DFT (r2SCAN) predicts that an O atom (bonded to 2 In and 2 Zn; 2.89 Å from the defect) at interstitial H (charge -1; as H on metal; nearest metals Zn at 1.8 Å, In at 1.8 Å, In at 2.6 Å, In at 3.2 Å and Ga at 3.3 Å) in InGaZnO4 in the amorphous state (remark: such values missed their lab check; a learned potential made the glass; usually not the lowest form at this charge; includes a lasting rearrangement of the glass; the sign means little, as η is near 1) has a ¹⁷O quadrupole coupling C_Q (eQV_zz/h) of 3.48 MHz and an EFG asymmetry parameter η of 0.94.